Simulation summary

## TiZr$_{3}$Sr$_{4}$O$_{12}$ (space group P-1, #2)
r²SCAN results
hole mass (at 5° from [110]): 2.6 m_e
hole mass (at 6° from [1−10]): 3.4 m_e
hole mass (at 4° from the normal to the ab plane): 5.2 m_e

## C38H32F2N2Si2 (space group P-1)
r2SCAN+rVV10 results
hole mass (at 16° from b): 19 m_e
hole mass (at 20° from [111]): 25 m_e

## Na$_{2}$KSbCl$_{6}$ (space group R3, #146)
r2SCAN+rVV10 results
hole mass (in the ab plane): 18 m_e

## DyPbKBr$_{6}$ (space group P-31c, #163)
r2SCAN+rVV10 results
hole mass (in the ab plane): 5.5 m_e
hole mass (along c): 6.8 m_e

## ZrHgTl$_{2}$Cl$_{6}$ (space group R3, #146)
r2SCAN+rVV10 results
hole mass (in the ab plane): 11 m_e
hole mass (along c): 4.7 m_e

## C$_{6}$H$_{8}$N$_{6}$O$_{4}$ (space group P-1, #2)
r2SCAN+rVV10 results
hole mass (at 8° from [011]): 3.5 m_e
hole mass (at 19° from [11−1]): 18 m_e
hole mass (at 11° from the normal to the bc plane): 48 m_e

## TiCu$_{2}$Tl$_{2}$Te$_{4}$ (space group C222, #21)
r2SCAN+rVV10 results
hole mass (along b): 0.53 m_e
hole mass (along c): 1.2 m_e
hole mass (along a): 1.3 m_e

## MgInGaO4 (space group Imma)
r²SCAN results
hole mass (along c): 1.1 m_e
hole mass (along b): 2.6 m_e
hole mass (along a): 3.2 m_e

## AcCa$_{2}$TlTe$_{4}$ (space group P2/m, #10)
r2SCAN+rVV10 results
hole mass (at 3° from [101]): 0.37 m_e
hole mass (along b): 0.67 m_e
hole mass (at 3° from [10−1]): 7.3 m_e

## V$_{2}$InO$_{6}$ (space group C2, #5)
r2SCAN+U results
hole mass (at 7° from a): 7.2 m_e
hole mass (along b): 8.9 m_e
hole mass (at 7° from the normal to the ab plane): 10 m_e

## CuLaSrS$_{3}$ (space group Cmcm, #63)
r²SCAN results
hole mass (along a): 1.4 m_e
hole mass (along b): 2.3 m_e
hole mass (along c): 3.2 m_e

## InBa$_{3}$S$_{4}$Cl (space group I4/mcm, #140)
r2SCAN+rVV10 results
hole mass (in the ab plane): 2.1 m_e
hole mass (along c): 0.65 m_e

## CrAgO$_{2}$F$_{2}$ (space group P2$_{1}$/m, #11)
r2SCAN+U results
hole mass (along b): 2.4 m_e
hole mass (at 5° from c): 6.4 m_e
hole mass (at 5° from the normal to the bc plane): 12 m_e

## Y2ZnRhO6 (space group P21/c)
r²SCAN results
hole mass (along b): 3.9 m_e
hole mass (at 10° from a): 7.2 m_e
hole mass (at 10° from the normal to the ab plane): 18 m_e

## FeCdNa$_{2}$Cl$_{6}$ (space group P1, #1)
r2SCAN+U results
hole mass (at 7° from [10−1]): 16 m_e

## AcMnTl$_{2}$Cl$_{8}$ (space group P-1, #2)
r2SCAN+U+rVV10 results
hole mass (at 13° from [01−1]): 2.0 m_e
hole mass (at 27° from [1−1−1]): 3.5 m_e
hole mass (at 16° from [111]): 10 m_e

## TcNaCsI$_{6}$ (space group P312, #149)
r2SCAN+rVV10 results
hole mass (in the ab plane): 10 m_e
hole mass (along c): 30 m_e

## W$_{2}$InRbO$_{8}$ (space group P-3m1, #164)
r²SCAN results
hole mass (in the ab plane): 3.6 m_e
hole mass (along c): 3.9 m_e

## PaRbAs$_{2}$O$_{6}$ (space group R-3, #148)
r²SCAN results
hole mass (in the ab plane): 2.4 m_e
hole mass (along c): 7.4 m_e

## TcNa$_{2}$H$_{9}$ (space group P-62m, #189)
r²SCAN results
hole mass (in the ab plane): 8.2 m_e
hole mass (along c): 1.8 m_e

## K2HfBr2Cl4 (space group C2/m)
r2SCAN+rVV10 results
hole mass (at 9° from the normal to the bc plane): 2.1 m_e
hole mass (at 9° from c): 5.6 m_e
hole mass (along b): 6.4 m_e

## ordered AuBr$_{0.75}$Cl$_{0.25}$ (space group Cmm2, #35)
r2SCAN+rVV10 results
hole mass (along b): 0.45 m_e
hole mass (along a): 0.63 m_e
hole mass (along c): 14 m_e

## TaNaS$_{2}$ (space group P6$_{3}$/mmc, #194)
r²SCAN results
hole mass (in the ab plane): 0.78 m_e
hole mass (along c): 0.44 m_e

## K2SbCl5 (space group P21/c)
r2SCAN+rVV10 results
hole mass (at 6° from a): 2.0 m_e
hole mass (at 6° from the normal to the ab plane): 16 m_e
hole mass (along b): 24 m_e

## HoSrTlCl$_{6}$ (space group P-31c, #163)
r2SCAN+rVV10 results
hole mass (in the ab plane): 0.94 m_e
hole mass (along c): 0.98 m_e

## phoenicochroite (lead chromate oxide)
r²SCAN results
hole mass (along c): 1.2 m_e
hole mass (along b): 1.4 m_e

## Nb$_{7}$LaO$_{19}$ (space group P321, #150)
r²SCAN results
hole mass (in the ab plane): 1.9 m_e

## Na3PaGe2S6 (space group C2/m)
r²SCAN results
hole mass (along a): 0.59 m_e
hole mass (along b): 0.68 m_e
hole mass (normal to the ab plane): 11 m_e

## Ba2MoO5 (space group P1)
r²SCAN results
hole mass (along a): 2.6 m_e

## RbH$_{4}$Cl (space group Pmmn, #59)
r²SCAN results
hole mass (along b): 1.8 m_e
hole mass (along a): 8.7 m_e
hole mass (along c): 13 m_e

## PuNiLa$_{2}$O$_{8}$ (space group P-1, #2)
r2SCAN+U results
hole mass (at 24° from the normal to the ac plane): 2.2 m_e
hole mass (at 15° from c): 5.6 m_e
hole mass (at 19° from a): 17 m_e

## C$_{20}$H$_{10}$F$_{6}$ (space group C2/c, #15)
r2SCAN+rVV10 results
hole mass (at 5° from c): 2.8 m_e
hole mass (at 5° from the normal to the bc plane): 15 m_e
hole mass (along b): 23 m_e